Simulation summary

- HfZr₂Pd in #123, neutral V_Hf center, 32-atom simulation cell: HSE06 density of states within about 0.4 eV of the Fermi level 0.778 states/eV per atom
- AgCu3Al3 in R3m, Sn substituting for Al (next to 3 Ag and 9 Al), 8.33% Sn: r²SCAN density of states within about 0.4 eV of the Fermi level 0.287 states/eV per atom
- Sc2TeS in P63/mmc: MS-PBEl density of states within about 0.4 eV of the Fermi level 0.377 states/eV per atom
- MgScAu in #189, Pt_Au center (next to 3 Mg and 6 Sc), 1 out of 9: r²SCAN density of states within about 0.4 eV of the Fermi level 0.769 states/eV per atom
- ordered NbW₁.₅Mo₀.₅C₃ in #25, P_C center (site 4 of 6), 16.7% P doping: PBEsol density of states within about 0.4 eV of the Fermi level 0.354 states/eV per atom
- BaPdP in P-6m2, neutral P vacancy, 24-atom cell: MVS (remark: doubtful) density of states within about 0.4 eV of the Fermi level 0.405 states/eV per atom
- ordered Ta₅Ge₂.₅Si₀.₅ in #22, neutral V_Ge center (10-fold site), 32-atom simulation cell: r2SCAN+SOC density of states within about 0.4 eV of the Fermi level 0.295 states/eV per atom
- GdAg₂ in #139, Y_Gd center, 1 out of 9: r²SCAN density of states within about 0.4 eV of the Fermi level 0.424 states/eV per atom, spin polarisation near the Fermi level 3.74 %, net spin moment of the cell 58.6 μB, largest spin moment on one atom 7.172 μB
- Al2AsSb in C2/m, Ge substituting for Sb, 1 in 18: PBEsol density of states within about 0.4 eV of the Fermi level 0.375 states/eV per atom
- GdRu₃B₂ in #191: HSE06 density of states within about 0.4 eV of the Fermi level 0.415 states/eV per atom, spin polarisation near the Fermi level 30.44 %, largest spin moment on one atom 7.230 μB
- NiRh2O4 in I41/amd, S substituting for O, 1 in 16: LDA density of states within about 0.4 eV of the Fermi level 0.717 states/eV per atom, spin polarisation near the Fermi level -44.02 %, net spin moment of the cell 7.973 μB, largest spin moment on one atom 1.268 μB
- Sr₂Au₃Sn₄Ge in #115, neutral Snᵢ center, 30-atom simulation cell: HSE06 density of states within about 0.4 eV of the Fermi level 0.301 states/eV per atom
- CaBi in P4/mmm, neutral C interstitial, 32-atom cell: r²SCAN (remark: doubtful) density of states within about 0.4 eV of the Fermi level 0.352 states/eV per atom
- TaWSSe3 in P-6m2, Nb substituting for Ta, 1 in 6: r²SCAN density of states within about 0.4 eV of the Fermi level 0.388 states/eV per atom
- Hf₂Ti₃Rh in #166, Ru_Rh center, 1 out of 4: vdW-DF2 density of states within about 0.4 eV of the Fermi level 1.397 states/eV per atom
- HfMn₄Al in #216, neutral V_Hf center, 24-atom simulation cell: mBEEF density of states within about 0.4 eV of the Fermi level 0.936 states/eV per atom, spin polarisation near the Fermi level 1.61 %, largest spin moment on one atom 1.260 μB
- Pd₅Al₃ in #55: LDA density of states within about 0.4 eV of the Fermi level 0.334 states/eV per atom
- Ag₆Cu₅Al in #38, neutral V_Cu center (next to 7 Ag and 5 Cu), 36-atom simulation cell: r²SCAN density of states within about 0.4 eV of the Fermi level 0.298 states/eV per atom
- CaCu₃Ir₄O₁₂ in #204, Ag_Cu center, 1 out of 6: PBEsol density of states within about 0.4 eV of the Fermi level 0.671 states/eV per atom
- CaAgAl₆ in #123, neutral Ag_Ca center, 32-atom simulation cell: BEEF-vdW density of states within about 0.4 eV of the Fermi level 0.308 states/eV per atom
- MnFe₆Ni₇ in #123: r²SCAN density of states within about 0.4 eV of the Fermi level 0.576 states/eV per atom, spin polarisation near the Fermi level -47.19 %, largest spin moment on one atom 3.425 μB
- TiV₂Co₉ in #123, Mo_V center, 1 out of 8: mBEEF density of states within about 0.4 eV of the Fermi level 0.715 states/eV per atom
- TaWMo₂ in #123, neutral V_W center, 32-atom simulation cell: OFR2 density of states within about 0.4 eV of the Fermi level 0.656 states/eV per atom
- CaScS₂ in #166, Mg_Ca center, 1 out of 7: rev-vdW-DF2 density of states within about 0.4 eV of the Fermi level 0.440 states/eV per atom
- Ca₃Mg₄Ge₄ in #12, Zn_Ge center (6-fold site), 1 out of 12: optB88-vdW density of states within about 0.4 eV of the Fermi level 0.243 states/eV per atom
- NbWMo₂Te₈ in #187, I_Te center (site 4 of 4), 1 out of 32: rVV10 (remark: doubtful: the cells may differ in a second way, such as a distortion that only some of them made, so their differences needn't come from the stated change) density of states within about 0.4 eV of the Fermi level 0.371 states/eV per atom
- LaSc₂NO₂ in #164, neutral V_La center, 54-atom simulation cell: PBEsol density of states within about 0.4 eV of the Fermi level 0.265 states/eV per atom
- La₂VPt₃Si₄ in #115, Al_Si center (site 2 of 3), 1 out of 16: HSE06 density of states within about 0.4 eV of the Fermi level 0.352 states/eV per atom, spin polarisation near the Fermi level -2.86 %, net spin moment of the cell 10.55 μB, largest spin moment on one atom 2.373 μB
- AsP₃ in #160: rVV10 density of states within about 0.4 eV of the Fermi level 0.185 states/eV per atom
- Sc₂MoAl₃ in #166, neutral V_Sc center, 24-atom simulation cell: r²SCAN density of states within about 0.4 eV of the Fermi level 0.665 states/eV per atom
- Sc₂Ga₂Al in #127, neutral V_Ga center, 30-atom simulation cell: PBEsol density of states within about 0.4 eV of the Fermi level 0.501 states/eV per atom
- Fe₂Ru₃CoAl₆ in #38: r2SCAN+rVV10 density of states within about 0.4 eV of the Fermi level 0.408 states/eV per atom, spin polarisation near the Fermi level -45.21 %, largest spin moment on one atom 2.346 μB